{"compound": "Lu2In", "space_group": "P63/mmc", "method": "SG4", "formation enthalpy [eV atom⁻¹]": -0.36}
{"compound": "Sc9NiPd2", "space_group": "Immm", "method": "r2SCAN meta-GGA", "formation enthalpy [eV atom⁻¹]": -0.39}
{"compound": "Zr3SnSe8", "space_group": "R-3m", "method": "rVV10", "average volume per atom [A^3/atom]": 27.0}
{"compound": "LuCo4Ga", "space_group": "F-43m", "method": "LDA (VWN)", "net spin moment [Bohr magnetons per atom]": 0.70}
{"compound": "Mn5Si", "space_group": "R32", "method": "SevenNet-0 (machine-learned potential)", "formation enthalpy [eV atom⁻¹]": -0.17}
{"compound": "SrLaO4", "space_group": "Cm", "method": "GGA-PBEsol", "average volume per atom [A^3/atom]": 15.7}
{"compound": "NbV2Au9", "space_group": "P-3m1", "method": "PET-OMat-S (machine-learned potential)", "formation enthalpy [eV atom⁻¹]": 0.11}
{"compound": "Ru2Al3", "space_group": "I4/mmm", "method": "MACE-MPA-0 (machine-learned potential)", "remark": "without LO-TO splitting", "highest-frequency Γ mode without LO–TO splitting [cm-1]": 361}